{"formula": "ZrHfCO", "sg": "R3m", "xc": "DFT-r2SCAN", "formation energy [eV per atom]": -1.95}